DFT results

Within PBEsol ΔSCF on r2SCAN+rVV10 geometries, a surface W atom (bonded to 10 W, and to O of the adsorbate; 0.1 Å above the adsorbate-free surface's top heavy atom) beside intact adsorbed AlMe2(OiPr) on clean W(110) surface (coverage 0.88 per nm²) (remark: its lab check passed, but had no case like this; at best metastable, as a reacted form is lower) is found to have a core-level W 4f7/2 binding energy (from the Fermi level, calibrated to one measured line) of 31.52 eV and a core-level W 4f7/2 binding-energy shift (relative to the substrate's own line) of 0.13 eV.